orthorhombic strontium scandium gallium sulfide Sr₂ScGaS₅ (Cmc2₁, orthorhombic), mobile electrons / r²SCAN + SOC / Seebeck coefficient α for a doping density of 1e+18/cm³ at 300 K: -473 uV/K / Seebeck coefficient α for a doping density of 1e+19/cm³ at 300 K: -279 uV/K / Seebeck coefficient α for a doping density of 1e+20/cm³ at 300 K: -118 uV/K / Seebeck coefficient α for a doping density of 1e+21/cm³ at 300 K: -29 uV/K
orthorhombic BeSiAsP (I2₁2₁2₁, orthorhombic), mobile electrons / HSE06 + SOC / Seebeck coefficient α for a doping density of 1e+18/cm³ at 300 K: -366 uV/K / Seebeck coefficient α for a doping density of 1e+19/cm³ at 300 K: -182 uV/K / Seebeck coefficient α for a doping density of 1e+20/cm³ at 300 K: -71 uV/K
YbMgNiH4 (P213), holes / r²SCAN + SOC (remark: The undoped crystal's own electrons and holes change the coefficient by 10 μV/K or more up to 10²⁰ per cm³ at 300 K, up to 10²¹ at 600 K and up to 10²¹ at 900 K, and the second set's often at heavier doping and lower temperature too. Those values, of which some even have their sign reversed, hang on the gap, and on giving electrons and holes the same relaxation time. r2SCAN usually makes a gap too narrow. HSE06 gives these bands a gap of 1.86 eV; The holes are so heavy that they may hop rather than move in bands, which the calculation assumes) / Seebeck coefficient α for a doping density of 1e+18/cm³ at 300 K: -697 uV/K / Seebeck coefficient α for a doping density of 1e+19/cm³ at 300 K: -509 uV/K / Seebeck coefficient α for a doping density of 1e+20/cm³ at 300 K: 461 uV/K / Seebeck coefficient α for a doping density of 1e+21/cm³ at 300 K: 321 uV/K
trigonal RhBiTeO₆ (P3̄1c, trigonal), mobile electrons / r²SCAN + SOC (remark: The undoped crystal's own electrons and holes change the coefficient by 10 μV/K or more up to 10¹⁸ per cm³ at 900 K, and the second set's often at heavier doping and lower temperature too. Those values hang on the gap, and on giving electrons and holes the same relaxation time. r2SCAN usually makes a gap too narrow. HSE06 gives these bands a gap of 2.36 eV) / Seebeck coefficient α for a doping density of 1e+18/cm³ at 300 K: -580 uV/K / Seebeck coefficient α for a doping density of 1e+19/cm³ at 300 K: -383 uV/K / Seebeck coefficient α for a doping density of 1e+20/cm³ at 300 K: -196 uV/K / Seebeck coefficient α for a doping density of 1e+21/cm³ at 300 K: -63 uV/K
rhombohedral magnesium zinc molybdenum oxide Mg₂ZnMoO₆ (R3, rhombohedral), mobile electrons / HSE06 + SOC / Seebeck coefficient α for a doping density of 1e+18/cm³ at 300 K: -753 uV/K / Seebeck coefficient α for a doping density of 1e+19/cm³ at 300 K: -555 uV/K / Seebeck coefficient α for a doping density of 1e+20/cm³ at 300 K: -358 uV/K / Seebeck coefficient α for a doping density of 1e+21/cm³ at 300 K: -174 uV/K
orthorhombic Al₂Ga₂As₂O₉ (Pbam, orthorhombic), positive charge carriers (holes) / r²SCAN + SOC / Seebeck coefficient α for a doping density of 1e+18/cm³ at 300 K: 763 uV/K / Seebeck coefficient α for a doping density of 1e+19/cm³ at 300 K: 565 uV/K / Seebeck coefficient α for a doping density of 1e+20/cm³ at 300 K: 370 uV/K / Seebeck coefficient α for a doping density of 1e+21/cm³ at 300 K: 189 uV/K
orthorhombic AgNO₃, positive charge carriers (holes) / r²SCAN + SOC / Seebeck coefficient α for a doping density of 1e+18/cm³ at 300 K: 617 uV/K / Seebeck coefficient α for a doping density of 1e+19/cm³ at 300 K: 419 uV/K / Seebeck coefficient α for a doping density of 1e+20/cm³ at 300 K: 227 uV/K / Seebeck coefficient α for a doping density of 1e+21/cm³ at 300 K: 65 uV/K
Hg(NO3)(OH) (P21/c), holes / HSE06 + SOC (remark: The holes are so heavy that they may hop rather than move in bands, which the calculation assumes) / Seebeck coefficient α for a doping density of 1e+18/cm³ at 300 K: 768 uV/K / Seebeck coefficient α for a doping density of 1e+19/cm³ at 300 K: 570 uV/K / Seebeck coefficient α for a doping density of 1e+20/cm³ at 300 K: 372 uV/K / Seebeck coefficient α for a doping density of 1e+21/cm³ at 300 K: 177 uV/K
tetragonal PrOI (P4/nmm, tetragonal), mobile electrons / r²SCAN + SOC / Seebeck coefficient α for a doping density of 1e+18/cm³ at 300 K: -648 uV/K / Seebeck coefficient α for a doping density of 1e+19/cm³ at 300 K: -450 uV/K / Seebeck coefficient α for a doping density of 1e+20/cm³ at 300 K: -254 uV/K / Seebeck coefficient α for a doping density of 1e+21/cm³ at 300 K: -87 uV/K
CaGaN (P4/nmm), electrons / HSE06 + SOC / Seebeck coefficient α for a doping density of 1e+18/cm³ at 300 K: -3 uV/K / Seebeck coefficient α for a doping density of 1e+19/cm³ at 300 K: -3 uV/K / Seebeck coefficient α for a doping density of 1e+20/cm³ at 300 K: -3 uV/K / Seebeck coefficient α for a doping density of 1e+21/cm³ at 300 K: -2 uV/K
SnI2 (C2/m), holes / HSE06 + SOC / Seebeck coefficient α for a doping density of 1e+18/cm³ at 300 K: 499 uV/K / Seebeck coefficient α for a doping density of 1e+19/cm³ at 300 K: 304 uV/K / Seebeck coefficient α for a doping density of 1e+20/cm³ at 300 K: 139 uV/K / Seebeck coefficient α for a doping density of 1e+21/cm³ at 300 K: 52 uV/K
InAl11O17 (P63/mmc), holes / HSE06 + SOC / Seebeck coefficient α for a doping density of 1e+18/cm³ at 300 K: 710 uV/K / Seebeck coefficient α for a doping density of 1e+19/cm³ at 300 K: 511 uV/K / Seebeck coefficient α for a doping density of 1e+20/cm³ at 300 K: 313 uV/K / Seebeck coefficient α for a doping density of 1e+21/cm³ at 300 K: 118 uV/K
tetragonal NbO₅As (P4/n, tetragonal), positive charge carriers (holes) / HSE06 + SOC / Seebeck coefficient α for a doping density of 1e+18/cm³ at 300 K: 760 uV/K / Seebeck coefficient α for a doping density of 1e+19/cm³ at 300 K: 561 uV/K / Seebeck coefficient α for a doping density of 1e+20/cm³ at 300 K: 364 uV/K / Seebeck coefficient α for a doping density of 1e+21/cm³ at 300 K: 171 uV/K
monoclinic ordered Sr₀.₅Ca₀.₅O₂ (C2, monoclinic), mobile electrons / r²SCAN + SOC / Seebeck coefficient α for a doping density of 1e+18/cm³ at 300 K: -625 uV/K / Seebeck coefficient α for a doping density of 1e+19/cm³ at 300 K: -427 uV/K / Seebeck coefficient α for a doping density of 1e+20/cm³ at 300 K: -233 uV/K / Seebeck coefficient α for a doping density of 1e+21/cm³ at 300 K: -73 uV/K
brookite TiO2 (Pbca), electrons / HSE06 + SOC / Seebeck coefficient α for a doping density of 1e+18/cm³ at 300 K: -574 uV/K / Seebeck coefficient α for a doping density of 1e+19/cm³ at 300 K: -377 uV/K / Seebeck coefficient α for a doping density of 1e+20/cm³ at 300 K: -187 uV/K / Seebeck coefficient α for a doping density of 1e+21/cm³ at 300 K: -47 uV/K
rhombohedral CsICl₂ (R3̄m, rhombohedral), mobile electrons / r²SCAN + SOC / Seebeck coefficient α for a doping density of 1e+18/cm³ at 300 K: -656 uV/K / Seebeck coefficient α for a doping density of 1e+19/cm³ at 300 K: -459 uV/K / Seebeck coefficient α for a doping density of 1e+20/cm³ at 300 K: -270 uV/K / Seebeck coefficient α for a doping density of 1e+21/cm³ at 300 K: -132 uV/K
GaPO4 (C2221), electrons / HSE06 + SOC / Seebeck coefficient α for a doping density of 1e+18/cm³ at 300 K: -411 uV/K / Seebeck coefficient α for a doping density of 1e+19/cm³ at 300 K: -219 uV/K / Seebeck coefficient α for a doping density of 1e+20/cm³ at 300 K: -71 uV/K
CuP2 (P21/c), electrons / r²SCAN + SOC (remark: The undoped crystal's own electrons and holes change the coefficient by 10 μV/K or more up to 10¹⁸ per cm³ at 900 K, and the second set's often at heavier doping and lower temperature too. Those values hang on the gap, and on giving electrons and holes the same relaxation time. r2SCAN usually makes a gap too narrow. HSE06 gives these bands a gap of 1.52 eV) / Seebeck coefficient α for a doping density of 1e+18/cm³ at 300 K: -545 uV/K / Seebeck coefficient α for a doping density of 1e+19/cm³ at 300 K: -347 uV/K / Seebeck coefficient α for a doping density of 1e+20/cm³ at 300 K: -158 uV/K / Seebeck coefficient α for a doping density of 1e+21/cm³ at 300 K: -53 uV/K
tetragonal ordered Sr₀.₈Ca₀.₂F₂ (I4/m, tetragonal), positive charge carriers (holes) / HSE06 + SOC / Seebeck coefficient α for a doping density of 1e+18/cm³ at 300 K: 764 uV/K / Seebeck coefficient α for a doping density of 1e+19/cm³ at 300 K: 566 uV/K / Seebeck coefficient α for a doping density of 1e+20/cm³ at 300 K: 370 uV/K / Seebeck coefficient α for a doping density of 1e+21/cm³ at 300 K: 187 uV/K
SrBiGaO4 (Cmcm), electrons / HSE06 + SOC / Seebeck coefficient α for a doping density of 1e+18/cm³ at 300 K: -443 uV/K / Seebeck coefficient α for a doping density of 1e+19/cm³ at 300 K: -250 uV/K / Seebeck coefficient α for a doping density of 1e+20/cm³ at 300 K: -91 uV/K / Seebeck coefficient α for a doping density of 1e+21/cm³ at 300 K: -27 uV/K
orthorhombic Ta₃O₇F (Cmmm, orthorhombic), positive charge carriers (holes) / r²SCAN + SOC / Seebeck coefficient α for a doping density of 1e+18/cm³ at 300 K: 693 uV/K / Seebeck coefficient α for a doping density of 1e+19/cm³ at 300 K: 495 uV/K / Seebeck coefficient α for a doping density of 1e+20/cm³ at 300 K: 299 uV/K / Seebeck coefficient α for a doping density of 1e+21/cm³ at 300 K: 114 uV/K
KZnAs (P63/mmc), holes / HSE06 + SOC / Seebeck coefficient α for a doping density of 1e+18/cm³ at 300 K: 375 uV/K / Seebeck coefficient α for a doping density of 1e+19/cm³ at 300 K: 194 uV/K / Seebeck coefficient α for a doping density of 1e+20/cm³ at 300 K: 86 uV/K / Seebeck coefficient α for a doping density of 1e+21/cm³ at 300 K: 41 uV/K
tetragonal ordered Sn₀.₈Ge₀.₂Te (I4, tetragonal), positive charge carriers (holes) / HSE06 + SOC / Seebeck coefficient α for a doping density of 1e+18/cm³ at 300 K: 371 uV/K / Seebeck coefficient α for a doping density of 1e+19/cm³ at 300 K: 193 uV/K / Seebeck coefficient α for a doping density of 1e+20/cm³ at 300 K: 94 uV/K / Seebeck coefficient α for a doping density of 1e+21/cm³ at 300 K: 30 uV/K
triclinic C₁₀H₁₄B₂CdCl₄N₂O₄ (P1̄, triclinic), positive charge carriers (holes) / HSE06 + SOC / Seebeck coefficient α for a doping density of 1e+18/cm³ at 300 K: 707 uV/K / Seebeck coefficient α for a doping density of 1e+19/cm³ at 300 K: 509 uV/K / Seebeck coefficient α for a doping density of 1e+20/cm³ at 300 K: 311 uV/K / Seebeck coefficient α for a doping density of 1e+21/cm³ at 300 K: 116 uV/K